PBE0-D3(BJ) gives the gas-phase reaction WO(NMe2)4 → W(O)H(NMe2)3 + MeN=CH2 (remark: not checked against measurements) a single-step enthalpy barrier at 298 K of 169.0 kJ/mol and a Δ‡S (one step, 298 K, 1 bar) of -23 J/(mol K).

ωB97M-V//r²SCAN+rVV10 gives the reaction O-H* + HfCp2Cl2 → O-Hf(C5H5)2Cl* + HCl (HfCp2Cl2 = dichlorobis(cyclopentadienyl)hafnium) at a full inhibitor layer of acetic acid (bound by AcOH + OH* → C2H3O2* + H2O; 3.4 per nm²), less one molecule per cell, on amorphous SiO2 with 4.1 OH per nm² (1.45 nm² cell) (remark: not checked against measurements; one patch of a glass that a learned potential made; the separated products may be too high; the slab has a lower form) a ΔE_rxn (separated reactants → separated products) of -0.14 eV.